Task: estimate the rev-vdW-DF2 result for the (010) surface of Hf3TaNb2C6 (C2/m) (4.8 Å film).
Answer: average DOS within approximately ±0.2 eV of the Fermi level 0.544 states/eV per atom

Task: estimate the r²SCAN+SOC result for the (010) facet of ZnCd2S2Te (Cm) (thickness t = 8.3 Å).
Answer: ionization potential 5.9 eV

Task: estimate the r²SCAN result for milotaite (PdSbSe).
Answer: average DOS within approximately ±0.4 eV of the Fermi level 0.398 states/eV per atom

Task: estimate the LDA result for the (100) facet of Ag3PSe4 (Pmn21) (thickness t = 11.8 Å).
Answer: ionization potential 5.4 eV

Task: estimate the r²SCAN result for IrRu (I41/amd).
Answer: ΔEf 0.0 eV/atom

Q: What does GGA-PBEsol give for the point defect W_Sn in stannite SnHgCu2Te4 (1 of 4 replaced) (remark: doubtful: the moment doesn't fit the electron count, so bands are partly filled on this k-mesh)?
A: The M_tot per cell is 0.519 μB and the largest single-site spin moment (m_max) is 0.371 μB.

Task: estimate the LDA result for an isolated sheet of Ga2SeS (Pm) (1-layer).
Answer: ionization potential 6.0 eV

Q: What does GGA-PBEsol give for IrKS2 (R3m)?
A: The incompressibility is 77 GPa.